compound, system, functional, remark, result
one palladium atom incorporated substitutionally on the tantalum sublattice 0.6 Å beneath the epsilon-TaN(10-11) surface terminated by nitrogen, -, BEEF-vdW on rescaled rev-vdW-DF2 geometries, the same calculation in rev-vdW-DF2 missed its lab check on pure metals, Pd-for-Ta substitution energy vs. solid palladium and tantalum 1.39 eV
stepped Ru(10-15) with one Ru atom at a depth of 3.9 Å replaced by Mg, -, rev-vdW-DF2, this method missed its lab check on pure metals, Mg-for-Ru substitution energy vs. solid magnesium and ruthenium 0.48 eV
Si/Ti-terminated (210) face of TiSi with one antimony atom substituted at a top-layer silicon site, b < c < a setting, rev-vdW-DF2, this method missed its lab check on pure metals, formation energy of substitutional Sb at the Si site relative to SbH3(g) − 3/2 H2(g) and Si(s) -1.90 eV; segregation energy relative to the equivalent site 5.0 Å below the surface (negative if this site is favored) -2.27 eV
substitutional W replacing one N atom at a depth of 4.3 Å beneath the TiN(100) surface, relaxed W position: off-site, r2SCAN+rVV10 on rescaled rev-vdW-DF2 geometries, the same calculation in rev-vdW-DF2 missed its lab check on pure metals, "substitution energy E_sub, W on N site, μ_W = μ(bulk W), μ_N = μ(NH3, gas) − 3/2 μ(H2) 11.56 eV"
Si-terminated C49-TiSi2(021) with Hf in place of one Si atom 5.4 Å below the surface, axes a < c < b, RPBE on rescaled rev-vdW-DF2 geometries, the same calculation in rev-vdW-DF2 missed its lab check on pure metals; the real surface would probably be partly covered by its own adatoms, Hf-for-Si substitution energy vs. solid hafnium and silicon 1.29 eV
substitutional H at a lattice site 2.0 Å below the ferromagnetic Ni(111) surface, "side-of-vacancy site for H, vacancy formation energy included", rev-vdW-DF2, this method missed its lab check on pure metals, "replacement energy of Ni by H, with ½ H2(g) as the H source and ferromagnetic solid Ni as the Ni reservoir 1.19 eV; segregation energy relative to the equivalent site 4.0 Å below the surface (negative if this site is favored) -0.21 eV"
Rh in place of one Mo atom 4.0 Å below the stepped Mo(321) surface, -, RPBE on rescaled rev-vdW-DF2 geometries, the same calculation in rev-vdW-DF2 missed its lab check on pure metals, Rh-for-Mo substitution energy vs. solid rhodium and molybdenum 0.46 eV
one hydrogen atom incorporated on the silicon sublattice of NiSi at 3.3 Å below the Ni/Si-terminated (010) face, "b < a < c, H at the edge of the vacancy, including the vacancy formation energy", r2SCAN+rVV10 on rescaled rev-vdW-DF2 geometries, the same calculation in rev-vdW-DF2 missed its lab check on pure metals, "substitution energy E_sub, H on Si site, μ_H = ½ μ(H2, gas), μ_Si = μ(bulk Si) 1.59 eV; segregation energy relative to the equivalent site 5.0 Å below the surface (negative if this site is favored) 0.08 eV"
one rhodium atom incorporated on the titanium sublattice of Ti5Si3 at 1.1 Å below the Si/Ti-terminated (0001) face, -, r2SCAN+rVV10 on rescaled rev-vdW-DF2 geometries, the same calculation in rev-vdW-DF2 missed its lab check on pure metals; the slab may have a lower magnetic state, Rh-for-Ti substitution energy vs. solid rhodium and titanium -0.22 eV; segregation energy relative to the equivalent site 3.8 Å below the surface (negative if this site is favored) -0.03 eV
Pd substituting for one Ni atom at a depth of 1.4 Å in Al-terminated NiAl(100), -, RPBE on rescaled rev-vdW-DF2 geometries, the same calculation in rev-vdW-DF2 missed its lab check on pure metals; the clean slab may be magnetic, substitution energy of Pd for Ni relative to solid Pd and ferromagnetic bulk Ni -0.24 eV